First-principles data

HfSnO4 [P-4m2] / DFT-PBEsol / harmonic average of the effective mass of holes over crystal directions: 1.744 m_e
W3MoSe8 [Pmm2] / GFN1-xTB (tight binding) / harmonic average of the effective mass of holes over crystal directions: 0.761 m_e
hexagonal Hf6GaSn [P-6m2] / PET-OMat-S (machine-learned potential) (remark: without LO-TO splitting) / top zone-centre optical mode: 162 cm-1
4H-Cu [P63/mmc] / DFT (LDA) (remark: doubtful: it includes the strain energy of another functional's geometry) / total energy with respect to the face-centered cubic phase: 5.03 meV atom⁻¹
rhombohedral Bi3SbTe6 [R3m], (0001) in-plane biaxial strain of -3% / PBE+D3(BJ) / length of lattice vector a: 4.222 angstrom / lattice constant c: 62.38 angstrom / calculated density: 7.832 g/cm^3 / average nearest-neighbour interatomic distance: 3.057 angstrom / shortest Bi–neighbor distance in the first coordination shell: 3.039 angstrom / longest Bi bond length in the first coordination shell: 3.217 angstrom
orthorhombic silicon diselenide (SiSe2) [Ibam] / PBE+D3 / theoretical minimum direct band gap: 1.907 eV
orthorhombic Ge3N2O3 [Cmc21] / DFT-PBEsol / theoretical minimum direct band gap: 1.383 eV
tetragonal CdZnS2 [P-4m2], -3% [100] uniaxial strain / DFT-PBE / average volume per atom: 22.7 Å^3/atom
orthorhombic AuLiAl4 [Cccm] / revPBE / DOS within ~0.4 eV of EF: 0.333 states/eV per atom
N-phase sodium niobium oxide / DFT-PBEsol / relative total energy (Pm-3m phase taken as zero): -27.19 meV atom⁻¹
trigonal Ga3AlP3Sb [P3m1], +3% biaxial strain parallel to (10-10), zero out-of-plane strain / GFN1-xTB (tight binding) / energy relative to the unstrained structure: 19.82 meV atom⁻¹ / average in-plane stress (tensile positive): 4.244 GPa
VSnSe4, two-dimensional structure / DFT-PBE / DOS within ~0.2 eV of EF: 0.505 states/eV per atom / DOS spin polarization near EF: 67.55 % / highest spin moment of any atom: 1.064 μB
trigonal Ga4SeS3 [P3m1], (0001) in-plane biaxial strain of -1.6% / PBE+D3(BJ) / average volume per atom: 21.9 Å^3/atom
CaSrO2 [P4/mmm] / PET-OMat-S (machine-learned potential) (remark: doubtful: the cell is unstable against strain in DFT) / c11: 224.0 GPa / c12: 90.48 GPa / c13: -24.58 GPa / c33: 121.4 GPa / c44: -26.47 GPa
orthorhombic CaMgCo2Al8 [Cmmm], (001) in-plane biaxial strain of +1% / DFT-PBE / average volume per atom: 18.0 Å^3/atom
orthorhombic Zn3Au3Si2 [Pmmm], external pressure of 8 GPa / DFT (LDA) / theoretical band gap: 0.00 eV